{"formula": "Ru(cyclo[CH2CHCHCHCHCH])(cymene) adsorbed on Ru(0001)", "case": "cymene: p-cymene", "xc": "rev-vdW-DF2", "remark": "this method missed its lab check", "ΔE_f (vs. Ru(s), CH₄(g), H₂(g)) [eV]": 12.11}
{"formula": "a-SiO₂ (1 OH per 6 Si, Si₃₆O₇₅H₆ supercell)", "case": "reaction Si-O + NH3 → Si-NH2 + H-O of one molecule with one Si-O bond, final state, one representative site with initial d(Si–O) = 1.62 Å and ∠Si–O–Si = 137°, attacked Si neighbors 4 O, leaving O neighbors 2 Si", "xc": "r2SCAN+rVV10", "remark": "the glass is a bond-switching model", "Si···O separation of the attacked centre and the leaving atom [Å]": 3.25, "distance between the attacked Si and the N of the molecule [Å]": 1.71, "interatomic distance between the reacting molecule's N and the migrating H [Å]": 1.84, "leaving O–transferred H separation [Å]": 0.98}
{"formula": "aqueous cleavage of the Si-O bond of Si(OCH3)2(CH2OC(O)(CH2CH2CH3))-OCH3 by OH⁻", "case": "plus 3 explicit H2O, etchant conc. 1 M, proceeding associatively", "xc": "LC-ωPBE-D3(BJ)/SMD//B3LYP-D4", "remark": "this method missed its lab check; the change with temperature is unreliable", "log10(k_Eyring/s⁻¹) per bond at 80 °C with 1 mol/L etchant": 0.6}
{"formula": "Si", "sg": "Fd3̄m", "case": "ordered substitutional alloy with Ge occupying 1/16 of the Si sites, Si₁₅Ge (F4̄3m), uncharged cell, pure shear stress on (111) along [112̄], other stresses zero", "xc": "HSE06 on r2SCAN geometries", "remark": "not checked against measurements; a rough estimate, from a coarse k-mesh; earlier instabilities weren't tested", "theoretical strength in shear τ_th (estimated at the strain of the r²SCAN stress peak) [GPa]": 9.64}
{"formula": "unsupported ultrathin film of rutile-phase GeO₂ (P42/mnm) consisting of 4 cation planes parallel to (101)", "case": "nothing adsorbed on either face", "xc": "r2SCAN+rVV10", "remark": "the same calculation in HSE06 missed its lab check; the k-mesh can miss a band edge", "depth of the bulk valence band maximum below the average of the two surface vacuum levels [eV]": 7.76}
{"formula": "TiN(111), with a full layer of O in the places of the next N, and H on one O in three", "case": "reaction O-H* + CoCp2 → O-Co(C5H5)* + CpH (CoCp2 = bis(cyclopentadienyl)cobalt), 0.93 nm² cell, gas at 10 Pa", "xc": "transition-state theory on r2SCAN+rVV10", "remark": "this method missed its lab check on sticking probabilities; from a constrained structure, not a true saddle; with estimated vibrations", "log10 of the net rate per site in s⁻¹ at 150 °C, ignoring competing reactions": 0.9, "log10 of the net rate per site in s⁻¹ at 250 °C, ignoring competing reactions": 0.7, "log10 of the net rate per site in s⁻¹ at 350 °C, ignoring competing reactions": 0.6, "log10 of the net rate per site in s⁻¹ at 450 °C, ignoring competing reactions": 0.5}
{"formula": "a free-standing (01-11) film of 4 cation layers cut from hexagonal (P-3m1) La2O3", "case": "indexed on a 3.9 × 3.9 × 6.1 Å cell, bare", "xc": "r2SCAN+rVV10", "remark": "this method missed its lab check", "interlayer relaxation between cation layers 1 and 2 relative to the bulk (numbered from the surface, averaged over both faces) [%]": -1.6, "interlayer relaxation between cation layers 2 and 3 relative to the bulk (numbered from the surface, averaged over both faces) [%]": 1.6}
{"formula": "[YF₃(H₂O)₄] + F⁻ = [YF₄(H₂O)₃]⁻ + H₂O in water", "xc": "r2SCAN-D4/SMD//B3LYP-D4 with no outer waters", "remark": "the same calculation in ωB97M-V/SMD missed its lab check; the method's mean absolute error on like measurements is 8.8 log units", "lg K for complex formation at 25 °C": 12.3}